Computed values

* intermetallic VPt₂Ag (space group P4/mmm): RPA@r2SCAN heat of formation -0.39 eV/atom
* Ga2SnTe4 (space group C2/m): LDA mean density of states in a window of roughly ±0.2 eV centred on EF 0.314 states/eV per atom
* BaSi₆N₈O (space group Imm2), -3.6% (001) biaxial strain, out-of-plane dimension fixed: r2SCAN+rVV10+SOC E_strained − E_unstrained 48.37 meV atom⁻¹, ⟨σ∥⟩ (tension positive) -19.14 GPa
* strontium cadmium selenide (Sr₂CdSe₃) (space group Immm): r2SCAN+D3(BJ) heat of formation -1.78 eV/atom
* ordered Zn₀.₂Cd₀.₈S₀.₄Se₀.₆ (space group R3m), (0001) plane strained biaxially by +2%: HSE06 computed minimum vertical band gap 1.551 eV, E_strained − E_unstrained 5.978 meV atom⁻¹, ⟨σ∥⟩ (tension positive) 1.783 GPa
* vanadium germanide (V₅Ge) (space group Cmmm): r2SCAN mean density of states in a window of roughly ±0.2 eV centred on EF 0.817 states/eV per atom
* BS (space group P-3m1): CAM-B3LYP computed minimum vertical band gap 7.572 eV
* intermetallic Ga₄Pb (space group I4/m): r2SCAN V/N 20.7 Å^3/atom